| Crystal | System | Method | Remark | Transition level above valence band of amorphous InGa3Zn2O8 (+4/+3) [eV] |
|---|---|---|---|---|
| defect complex of an oxygen vacancy and an added nitrogen atom near the a-HfO2/a-InGa3Zn2O8 heterointerface | 0.7 Å from interface 1 on the amorphous InGa3Zn2O8 side | TASK | one site in one model; a metastable level in HSE06; includes a wider rearrangement of the stack; the same calculation in HSE06 missed its lab check | 1.30 |